Computed values

[transition-state theory on rev-vdW-DF2//r²SCAN+rVV10] (10-10) surface of ruthenium carrying 1.1 F per nm² on the terrace, etch step *RuO + *F → RuOF(g) (the Ru is an adatom, and takes F from the terrace), 0.92 nm² surface cell (remark: not checked against measurements; its electronic state is in doubt; r2SCAN+rVV10's magnetism here may be an artefact; the products lie above the transition state): log10 of the rate constant for crossing the barrier (in s⁻¹) at 25 °C = 5.8, log10 of the rate constant for crossing the barrier (in s⁻¹) at 250 °C = 8.8, log10 of the rate constant for crossing the barrier (in s⁻¹) at 600 °C = 10.4
[HISS] beta-Si₃N₄, C dopant on a Si site neighboring a Hf dopant on a Si site (C_{Si}–Hf_{Si}), total magnetic moment 1 μB for q = +1 and 0 μB for q = 0, metastable configuration at q = +1: total mass-weighted distortion ΔQ (+1/0) = 2.52 amu^½ Å, ΔR_max between charge states +1 and 0 = 0.16 angstrom
[RPBE at r²SCAN's lattice] HfSiO4 [I41/amd], F on O's site next to a vacancy of Hf, charge -1, C1 symmetry, local vibrational mode: the highest of 3 found about its light atoms, mainly a stretch of Si-F, in a phonon gap (remark: its lab check passed, but had no case like this): harmonic vibrational frequency = 814 1/cm
[HSE06] monoclinic ZrO₂ [P2₁/c, #14], Ge dopant on a Zr site neighboring a Nb dopant on a Zr site (Ge_{Zr}–Nb_{Zr}), charge -2, spin 1/2, about C1 symmetry, nucleus: Ge with 3 O at 1.95 to 2.02 Å, part of the defect, 3.09 Å from the atom with the most spin: ⁷³Ge quadrupolar coupling constant = 51.0 MHz, ηQ = 0.35, Voronoi atomic spin population ρ = 0.001 electrons, spin-up minus spin-down s occupation in the atom's PAW sphere = -0.001 electrons, site-projected net spin of p character (PAW sphere) = 0.002 electrons
[ωB97M-V/SMD//B3LYP-D4 with no outer waters and a literature proton hydration energy] aqueous acid–base equilibrium [Ge(C₂O₄)₂(H₂O)₂] ⇌ H⁺ + [Ge(C₂O₄)₂(OH)(H₂O)]⁻, ligand, in any protonation state: oxalate (remark: this method missed its lab check; the method's mean absolute error on like measurements is 4.1 log units): acid dissociation exponent at 25 °C = -10.3, standard reaction free energy ΔG° at 25 °C = -58.6 kJ/mol
[r²SCAN] Si dangling bond back-bonded to three O atoms near the SiO₂/Si(001) interface, 3.1 Å into the amorphous SiO2 from interface 1, total charge 0, reaction: Si• + H2O → Si-OH + H (remark: one path at one site in one model; the bonds that change differ from those named; the released atom ends up bonded, not free; only H's modes are counted; not checked against measurements): ΔZPE of the forward barrier for H = -0.257 eV, forward-barrier shift from zero-point motion with deuterium = -0.182 eV, ΔZPE‡_rev (H) = -0.160 eV, ZPE(transition state) − ZPE(final state) for deuterium = -0.113 eV, reaction ZPE change, products minus reactants, with ¹H = -0.097 eV, ΔZPE of reaction for D = -0.068 eV
[RPBE//r²SCAN+rVV10] GaAs (001) (clean, c(4x4) alpha phase), reaction AsH2C(CH3)3(g) → AsHC(CH3)3* + H* (dissociative adsorption; AsHC(CH3)3 goes to the Ga atom and H to the As atom) at the two atoms of one dimer (bare Ga and bare As), dimer in the middle position of its block, in-plane cell area 1.28 nm² (remark: r2SCAN+rVV10 missed its lab check on barriers): activation energy from the adsorbed state = 1.10 eV, ΔE‡ measured from the infinitely separated reactants = 0.94 eV, reverse activation energy = 0.85 eV
[r²SCAN+rVV10] Sc-doped polar orthorhombic HfO₂ (Pca2₁) with Sc on 6.25% of cation sites and charge-compensating vacancies on 1.56% of O sites, Hf₃₀Sc₂O₆₃ SQS (one configuration), (111) film strained biaxially by -3%, collective polarization reversal with role reversal of polar and spacer layers: transition-state volume per cation = 32.53 Å^3, theoretical band gap Eg (at the transition state) = 4.24 eV
[r²SCAN+rVV10] SiH2I2 adsorbed on Si(100)-(2×1), with one NH2 and one H on each dimer, and every NH2 on the same side of the row, coverage 0.85 per nm², intact (remark: not checked against measurements; at best metastable, as a reacted form is lower in r2SCAN+rVV10): binding energy to the surface (negative if bound) = -0.57 eV
[LAK with a full core hole on r²SCAN geometries] non-crystalline In-Ga oxide of metal composition In:Ga = 3:1, O atom (of a hydroxyl; neighbours In at 2.24 Å (which has 6 O), In at 2.28 Å (5 O), In at 2.33 Å (6 O); H at 1.004 Å; 1.0 Å from the defect) at interstitial H (charge +1; as a hydroxyl; nearest metals In at 2.6 Å, In at 2.6 Å, In at 2.6 Å, In at 2.8 Å and In at 3.2 Å), broadening = 1 eV, energy calibrated to expt. ZnO peak (remark: not checked against measurements; a learned potential made the glass; includes a lasting rearrangement of the glass): peak absorption cross section at the oxygen K edge (1st peak out of 2) = 0.70 Mb, O K-edge XAS peak cross-section (peak 2 of 2) = 1.42 Mb
[ωB97M-V/SMD//B3LYP-D4 with no outer waters and a literature proton hydration energy] the aqueous equilibrium [Ce(C2H6O7P2)(OH)(H2O)5]⁺ ⇌ [Ce(C2H5O7P2)(OH)(H2O)4] + H2O + H⁺, ligand, in any protonation state: 1-hydroxyethane-1,1-diphosphonate (remark: this method missed its lab check; the method's mean absolute error on like measurements is 4.1 log units): acid dissociation exponent at 25 °C = 0.7, standard reaction free energy ΔG° at 25 °C = 3.8 kJ/mol
[PBEsol] AlN(10-10) fully covered with Al–NH₂ and N–H groups (one adsorbate per top-layer Al or N), band of the rock of NH2 bonded to Al (mixed with the wag of NH2 bonded to Al; the lower in wavenumber of 2 such; one mode per cell) at the reacting site after the step N-H* + Hf(NMe2)4 → N-Hf(NMe2)3* + HNMe2, cell area 0.9 nm² (remark: not checked against measurements; the product may have lower forms; less sure, as it couples to atoms that were held): per-cell infrared absorption intensity for light polarized normal to the surface = 0.4 km/mol